First-principles data

formula & case & functional & remark & result \\
\hline
a free-standing (001) film of 2 cation layers cut from antipolar orthorhombic (Pbca) HfO2 & indexed on a 10.0 × 5.2 × 5.0 Å cell, bare & r2SCAN+rVV10 & not checked against measurements; the film left that phase as it relaxed, and what it became depends on the search & effective coordination number (ECoN) of cation layer 1, counted from the surface (average of the two surfaces) 4.7 \\
free-standing (100) slab of antipolar orthorhombic (Pbca) ZrO$_2$ with 6 cation layers & indexed on a 10.1 × 5.3 × 5.1 Å cell, with 2 HF taken up on each face per 27 Å² cell & r2SCAN+rVV10 & not checked against measurements & effective coordination number (ECoN) of cation layer 1, counted from the surface (average of the two surfaces) 6.6; effective coordination number (ECoN) of cation layer 2, counted from the surface (average of the two surfaces) 6.8; effective coordination number (ECoN) of cation layer 3, counted from the surface (average of the two surfaces) 6.8 \\